compound	space group	method	result
VFe<sub>3</sub>Al<sub>2</sub>	Cmmm	r2SCAN meta-GGA	log moment slope with log volume 4.38; hydrostatic bulk modulus 112 GPa
MoFe<sub>2</sub>Ni	I-4m2	r2SCAN+SOC	orbital moments (spins along c, Mo) 0.018 μB; orbital moments (spins along a, Mo) 0.003 μB